Simulation summary

Q: What does DFT-PBEsol give for a neutral vacant Ru site (VRu) in orthorhombic Y₃Ru₂Al₉ [#71] (28-atom cell, chemical potentials of the pure elements)?
A: The E_form is 2.33 eV.

Task: estimate the DFT (LDA) result for MnSeO4 [Cmcm].
Answer: theoretical band-gap energy 0.46 eV

Task: estimate the DFT-HSE06 result for a (010) slab of monoclinic MgMnF₄ [#15] (d_slab = 10.8 Å).
Answer: theoretical band-gap energy 5.21 eV

Task: estimate the DFT-PBEsol result for a (010) slab of double perovskite Ca₂CoTeO₆ (d_slab = 11.2 Å).
Answer: ionization potential 5.07 eV